Computed values

According to LAK on r2SCAN geometries, a Ga atom (bonded to 4 O at 1.82 to 1.86 Å) in Ga2O3 in the amorphous phase (defect-free, quenched sample 5) (remark: such values missed their lab check; a learned potential made the glass) has a C_Q(⁷¹Ga) of 11.5 MHz.
At the r2SCAN level, a Ga atom (bonded to 4 O; 3.52 Å from the defect) at an O vacancy holding two H (charge +2; as one H on metal and a hydroxyl; the missing O was bonded to 3 Ga; nearest metals Ga at 1.9 Å, Ga at 1.9 Å, Ga at 3.1 Å, Ga at 3.8 Å and Ga at 3.9 Å) in amorphous In-Ga oxide (In:Ga = 1:5) (remark: such values missed their lab check; a learned potential made the glass; the sign means little, as η is near 1) shows a C_Q(⁷¹Ga) of -18.8 MHz and an electric-field-gradient (EFG) asymmetry η of 1.
At the HSE06 on r2SCAN geometries level, a Ga atom (neighbours O at 1.83, 1.84, 1.84 and 1.92 Å; nearest metal Ga at 2.81 Å; 3.63 Å from the defect) at interstitial H (charge +1; as a hydroxyl; nearest metals Ga at 2.3 Å, Ga at 2.4 Å, Ga at 2.7 Å, Ga at 2.9 Å and Ga at 3.0 Å) in amorphous oxide of Ga and Zn in the atomic ratio 5:1 (remark: such values missed their lab check; a learned potential made the glass) shows a C_Q(⁷¹Ga) of 21.9 MHz and an electric-field-gradient (EFG) asymmetry η of 0.11.